Simulation summary

aluminum and chlorine co-doped monoclinic ZrO2 (P21/c) with cation-site and anion-site dopant fractions of 6.25% and 3.12% respectively, fully relaxed, single Zr30Al2O62Cl2 SQS
functional: LDA
remark: not checked against measurements
computed bandgap energy (counting any defect levels): 3.5 eV